First-principles data

When a slab model of the antipolar orthorhombic Pbca HfO2 (100) surface (free-standing, 6 cation layers) (indices for (a, b, c) = (10.0, 5.2, 5.0) Å, 1 H2O(ads) per 26 Å² on each side) is calculated with one-shot HSE06 on r2SCAN+rVV10 orbitals and geometries (remark: this method missed its lab check; sensitive to the arrangement of H; the k-mesh can miss a band edge), the ionization energy (IE) from the bulk VBM to the mean vacuum level of the two faces is 7.83 eV. When a vacuum-separated ZrO2 (111) slab containing 8 cation planes and constructed from the non-centrosymmetric orthorhombic structure (space group Pca2_1) (polar c axis, 4 O replaced with F (2 F per O) on each face of a 46 Å² surface cell) is calculated with r2SCAN+rVV10 (remark: the same calculation in HSE06 missed its lab check; the k-mesh can miss a band edge), the bulk-referenced IP on the positive side of the polarization is 7.85 eV and the ionisation energy from the bulk band edge (polarisation's negative face) is 9.75 eV. When a free-standing (110) film of 8 cation layers cut from polar orthorhombic (Pca21) Hf0.5Zr0.5O2 (polar axis c, Hf and Zr in alternate planes, with 3 NH3 taken up on each face per 37 Å² cell) is calculated with r2SCAN+rVV10 (remark: not checked against measurements; some molecules are loosely bound and turn easily; sensitive to the arrangement of H; the k-mesh can miss a band edge), the ionization energy averaged over both surfaces is 5.25 eV, the average electron affinity (EA) of the top and bottom surfaces is 0.83 eV and the calculated energy gap (counting any surface states) is 4.4 eV.